First-principles data

* AuNiPdSn (space group P3m1), +2.4% biaxial strain in the (11-20) plane, other dimensions held: GGA-PBEsol density of electronic states g(E) within roughly 0.2 eV on either side of the Fermi level 0.526 states/eV per atom, mean Fermi speed 4.660 10⁵ m/s, strain energy 15.77 meV atom⁻¹, mean in-plane normal stress in the tension-positive convention 5.675 GPa
* tetragonal Cs2AuPBr6 (space group P4/mmm, tetragonal): WC density of electronic states g(E) within roughly 0.2 eV on either side of the Fermi level 0.140 states/eV per atom
* half-Heusler ErNiSb (space group F-43m, cubic), -0.75% isotropic strain within the (001) plane: r²SCAN (remark: doubtful) density of electronic states g(E) within roughly 0.2 eV on either side of the Fermi level 0.325 states/eV per atom, spin polarization ratio near the Fermi energy -80.35 %
* hexagonal Mg5In (space group P-62m, hexagonal), under uniaxial strain of -1.5% in the [0001] direction: SCAN (remark: doubtful) density of electronic states g(E) within roughly 0.2 eV on either side of the Fermi level 0.408 states/eV per atom
* ZrPtAs2Br2 (space group Pm): DFT-LDA density of electronic states g(E) within roughly 0.2 eV on either side of the Fermi level 0.259 states/eV per atom
* tetragonal Ti2RhAl (space group P4/mmm, tetragonal): DFT-LDA density of electronic states g(E) within roughly 0.2 eV on either side of the Fermi level 1.113 states/eV per atom, mean Fermi speed 2.810 10⁵ m/s
* hexagonal CoCuIn2 (space group P-6m2, hexagonal), under an applied pressure of 3 GPa: revPBE density of electronic states g(E) within roughly 0.2 eV on either side of the Fermi level 0.650 states/eV per atom, spin polarization ratio near the Fermi energy -25.38 %, maximum site-projected spin moment 0.903 Bohr magnetons
* orthorhombic Sn2AsBr (space group Amm2, orthorhombic), under uniaxial strain of +1.5% in the [100] direction: rev-vdW-DF2 (remark: doubtful) density of electronic states g(E) within roughly 0.2 eV on either side of the Fermi level 0.116 states/eV per atom
* IrPd3Si4 (space group Pm): optB86b-vdW density of electronic states g(E) within roughly 0.2 eV on either side of the Fermi level 0.236 states/eV per atom
* RuCoNiAl6 (space group P3m1): GGA-PBE density of electronic states g(E) within roughly 0.2 eV on either side of the Fermi level 0.524 states/eV per atom
* trigonal CoNiTe2 (space group P-3m1, trigonal), under uniaxial strain of -2% in the [0001] direction: DFT-LDA density of electronic states g(E) within roughly 0.2 eV on either side of the Fermi level 0.774 states/eV per atom, mean Fermi speed 3.441 10⁵ m/s
* monoclinic WPtS4 (space group P2/m, monoclinic), under an applied pressure of 0.5 GPa: vdW-DF-cx density of electronic states g(E) within roughly 0.2 eV on either side of the Fermi level 0.474 states/eV per atom
* monoclinic HfZrPtP (space group P21/m, monoclinic): PW91 density of electronic states g(E) within roughly 0.2 eV on either side of the Fermi level 0.484 states/eV per atom
* tetragonal Li2InSb (space group P4/mmm, tetragonal), ε_biax = +2.4% in the (001) plane, all other strains zero: PBE+D3(BJ) (remark: doubtful) density of electronic states g(E) within roughly 0.2 eV on either side of the Fermi level 0.297 states/eV per atom, mean Fermi speed 9.626 10⁵ m/s
* 4H-metallic silver (space group P63/mmc, hexagonal): r²SCAN+rVV10 density of electronic states g(E) within roughly 0.2 eV on either side of the Fermi level 0.263 states/eV per atom, mean Fermi speed 14.17 10⁵ m/s
* cubic elemental antimony (space group Fm-3m, cubic): PBEsol+SOC density of electronic states g(E) within roughly 0.2 eV on either side of the Fermi level 0.706 states/eV per atom, mean Fermi speed 13.25 10⁵ m/s
* FeNi (space group Pm-3m): GGA-PBEsol density of electronic states g(E) within roughly 0.2 eV on either side of the Fermi level 1.597 states/eV per atom, mean Fermi speed 2.603 10⁵ m/s, spin polarization ratio near the Fermi energy -79.15 %, maximum site-projected spin moment 2.725 Bohr magnetons; vs expt.: Fe0.5Ni0.5 (alloy, Fm-3m): ordered moment = 2.54 μB (single crystal, for Fe, 300 K, disordered, neutron scattering)
* tetragonal CoAgAl (space group I4mm, tetragonal), ε = +1.6% along [001], all other strain components zero: RPBE (remark: doubtful) density of electronic states g(E) within roughly 0.2 eV on either side of the Fermi level 0.499 states/eV per atom
* orthorhombic ZrNiSi2 (space group Pmn21, orthorhombic), ε = +3% along [001], all other strain components zero: DFT-LDA density of electronic states g(E) within roughly 0.2 eV on either side of the Fermi level 0.330 states/eV per atom
* monoclinic Si4GeC2Sn (space group Pm, monoclinic), +4.5% isotropic strain within the (100) plane: GGA-PBEsol density of electronic states g(E) within roughly 0.2 eV on either side of the Fermi level 0.239 states/eV per atom
* rutile niobium(IV) oxide: revPBE density of electronic states g(E) within roughly 0.2 eV on either side of the Fermi level 0.528 states/eV per atom
* orthorhombic Ni6AlBi (space group Pmm2, orthorhombic): DFT-LDA (remark: doubtful) density of electronic states g(E) within roughly 0.2 eV on either side of the Fermi level 0.676 states/eV per atom
* rhombohedral Cd2BiCl (space group R-3m, rhombohedral): GGA-PBE density of electronic states g(E) within roughly 0.2 eV on either side of the Fermi level 0.326 states/eV per atom, mean Fermi speed 6.851 10⁵ m/s
* HfTa3N4 (space group P-6m2), on the lattice of HfZr3N4: GGA-PBEsol density of electronic states g(E) within roughly 0.2 eV on either side of the Fermi level 0.345 states/eV per atom